Calculated properties

Formula, Case, Functional, Remark, Result
"amorphous SiO2 after drying, with 1.4 free OH/nm² and exposed, strained Si centers", "C atom (bonded to 3 H and Hf) of intact adsorbed Hf(MeCp)2Me(OMe), coverage 0.69 × 10¹⁴ cm⁻²", r2SCAN ΔSCF on r2SCAN+rVV10 geometries, "not checked against measurements; one small patch, and a learned potential made the glass; the surface is metastable, as it has a lower form", core-level C 1s binding-energy shift (relative to C bonded to 3 H and Hf in gaseous Hf(MeCp)2Me(OMe)) -0.02 eV; initial-state part of the C 1s shift (relative to C bonded to 3 H and Hf in gaseous Hf(MeCp)2Me(OMe)) 0.66 eV; final-state (screening) part of the C 1s shift (relative to C bonded to 3 H and Hf in gaseous Hf(MeCp)2Me(OMe)) -0.68 eV
clean Ru(0001), "C atom (bonded to H, 2 C and Ru, and to Ru of the surface; one of 2 alike) of intact adsorbed RuCp2, coverage 0.99 × 10¹⁴ cm⁻²", PBEsol ΔSCF on r2SCAN+rVV10 geometries, "not checked against measurements; partly dissociated, with a bond stretched by over 18%; at best metastable, as a reacted form is lower", "work-function-corrected C 1s BE shift (adsorbate-free surface Φ added) relative to C bonded to H, 2 C and Ru in gas-phase Ru(C5H5)2 -0.33 eV"
non-crystalline Al2O3 carrying 7.2 OH per nm² of surface, "C atom (bonded to 2 O and C) of intact adsorbed EtCOOH, coverage 0.90 × 10¹⁴ cm⁻²", r2SCAN ΔSCF on r2SCAN+rVV10 geometries, "not checked against measurements; one small patch, and a learned potential made the glass; the surface is metastable, as it has a lower form; less sure, as electrons probably drifted into a level that the hole pulls down", core-level C 1s binding-energy shift (relative to C bonded to 2 O and C in gaseous EtCOOH) 0.01 eV; final-state (screening) part of the C 1s shift (relative to C bonded to 2 O and C in gaseous EtCOOH) -1.23 eV
"dimerized Si(100) (2×1) with a monolayer of F, one on each dimer atom", "C atom (in C2H6In; bonded to 3 H and In; one of 2 alike) of reacted InMe3 (split into C2H6FIn (with F from the slab, with no bond to the surface) and CH3 (on Si)), coverage 0.85 × 10¹⁴ cm⁻²", HSE06 ΔSCF on r2SCAN+rVV10 geometries, not checked against measurements; other products may be lower, C 1s core-level shift relative to C bonded to 3 H and In in gas-phase InMe3 0.44 eV
"Mo(110)-(2×1)-O (θ = 1/2, 3-fold hollow sites)", "C atom (in C8H10O2Ru; bonded to 3 C and Ru; one of 2 alike) of reacted tricarbonyl(2,3-dimethylbutadiene)ruthenium (split into C8H10O2Ru (on Mo and O) and CO (on Mo)), coverage 0.89 × 10¹⁴ cm⁻²", RPBE ΔSCF on r2SCAN+rVV10 geometries, not checked against measurements; other products may be lower, "core-level C 1s binding-energy shift (relative to C bonded to 3 C and Ru in gaseous Ru(dmbd)(CO)3, after adding the adsorbate-free surface's work function) -1.15 eV"
hydroxylated m-HfO2(001) at a bridging OH coverage of 7.6 nm⁻², "C atom (in C5H7O2; bonded to 3 H and C; one of 2 alike) of reacted acetylacetone (enol) (split into C5H7O2 (on Hf) and H (on O)), coverage 0.95 × 10¹⁴ cm⁻²", PBEsol ΔSCF on r2SCAN+rVV10 geometries, not checked against measurements; other products may be lower, "C 1s core-level shift (CLS) referenced to the C atom bonded to 3 H and one C, 1.50 Å from the adjacent heavy atom, in an isolated acetylacetone molecule -1.06 eV"
clean Ir(111), "C atom (in C6H18N3Si; bonded to 3 H and N; C-N 1.45 Å) of reacted SiH(NMe2)3 (split into C6H18N3Si (on Ir) and H (on Ir)), coverage 0.98 × 10¹⁴ cm⁻²", r2SCAN ΔSCF on r2SCAN+rVV10 geometries, not checked against measurements; other products may be lower; the hole is probably overscreened in this small cell, "ΔEB(C 1s) relative to gas-phase 3DMAS (C bound to 3 H and N), with Φ of the adsorbate-free surface added to the adsorbate's EB 0.12 eV; final-state (screening) part of the C 1s shift (relative to C bonded to 3 H and N in gaseous SiH(NMe2)3, after adding the adsorbate-free surface's work function) -1.60 eV"
RuAl(110) (clean surface), "C atom (bonded to N and 3 C) of intact adsorbed tBuNH2, coverage 1.00 × 10¹⁴ cm⁻²", PBEsol ΔSCF on r2SCAN+rVV10 geometries, not checked against measurements; the hole is probably overscreened in this small cell, "core-level C 1s binding-energy shift (relative to C bonded to N and 3 C in gaseous tBuNH2, after adding the adsorbate-free surface's work function) -0.21 eV"